Calculated properties

1. TaV5C4 (C2/m): MACE-MPA-0 (machine-learned potential) heat of formation -0.49 eV atom⁻¹
2. (001) Er2Mg surface (I4/mmm, tetragonal), 6.6 Å thick layer: PBEsol (remark: doubtful) density of electronic states g(E) within roughly 0.2 eV on either side of the Fermi level 5.446 states/eV per atom, spin polarization P close to the Fermi level -81.69 %
3. Sn3Si2 (Imma, orthorhombic): PBEsol density of electronic states g(E) within roughly 0.4 eV on either side of the Fermi level 0.134 states/eV per atom, Voigt–Reuss–Hill shear modulus 29.70 GPa, modulus of elasticity (Hill average) 75.61 GPa, Poisson's ratio from the Hill-averaged bulk and shear moduli 0.273, empirically estimated Vickers hardness 4.485 GPa, vL (polycrystal) 4.426 km/s
4. ZnGeN2 (I-42d, tetragonal): PBEsol harmonic mean of the directional hole effective masses 0.405 m₀, Voigt–Reuss–Hill shear modulus 98.23 GPa, modulus of elasticity (Hill average) 249.8 GPa, C11 260.1 GPa, C12 137.6 GPa
5. (100) PtVNb6 surface (I4/mmm, tetragonal), 4.6 Å thick layer: r²SCAN+SOC (remark: doubtful: it includes the strain energy of another functional's geometry) surface energy 2.27 J/m2
6. Zn2Cu2Ca (I4/mmm, tetragonal), Ga on the Zn site (GaZn), 1/10 substitution: PBEsol density of electronic states g(E) within roughly 0.4 eV on either side of the Fermi level 0.442 states/eV per atom
7. kotulskite (PdTe) (P63/mmc), W substituting for Pd, 1 in 16: r²SCAN+SOC density of electronic states g(E) within roughly 0.4 eV on either side of the Fermi level 0.573 states/eV per atom
8. (010) CdPb3SeTe3 surface (Amm2, orthorhombic), 17.6 Å thick layer: PBEsol ionization potential 4.62 eV
9. AuGeAs2 (I-42d): HSE06 density of electronic states g(E) within roughly 0.4 eV on either side of the Fermi level 0.355 states/eV per atom
10. RuI3 (P63/mcm), neutral I-on-Ru antisite, 24-atom cell, I-rich: MACE-MPA-0 (machine-learned potential) (remark: doubtful: it includes the strain energy of another functional's geometry) defect formation energy 0.94 eV
11. Cd6SSe4Te (Cm, monoclinic), neutral vacancy on the Cd sublattice (VCd) (site 5 of 6), 36-site supercell: r²SCAN-L calculated largest energy gap near the Fermi level 0.951 eV, calculated highest occupied to lowest unoccupied eigenvalue gap 0.000 eV
12. MgSiO3 post-perovskite (Cmcm), (110) surface, 7.7 Å film: SevenNet-0 (machine-learned potential) surface energy 1.42 J/m2